First-principles data

When the ruthenium cobalt platinum silicide RuCo2PtSi8 (Pmmm, no. 47) is calculated with DFT-PBEsol, the electronic DOS in a window of about ±0.4 eV centered on the Fermi energy is 0.328 states/eV per atom.
We ran r2SCAN+rVV10 on Sn4SSeTe6 (Pm) (on the lattice of Mo4SSeTe6) and found that its electronic DOS in a window of about ±0.4 eV centered on the Fermi energy is 0.503 states/eV per atom.
When the strontium hafnium niobium oxide Sr3Hf2NbO9 (P-3m1, no. 164) is calculated with DFT-PBEsol, the electronic DOS in a window of about ±0.4 eV centered on the Fermi energy is 0.197 states/eV per atom.
When WMo5N6 (C2/m) (+2.25% shear strain between [100] and [001]) is calculated with DFT-PBE, the electronic DOS in a window of about ±0.4 eV centered on the Fermi energy is 0.484 states/eV per atom, the total energy per atom referenced to zero strain is 4.219 meV/atom and the σ_shear is 5.966 GPa.